Computed values

LaMnNP (space group No. 129), biaxially strained by +3% in the (001) plane, cell otherwise fixed by DFT (PBEsol) -> energy difference ΔE with respect to the unstrained lattice 29.39 meV atom⁻¹, average of the two in-plane principal stresses (tension taken as positive) 10.14 GPa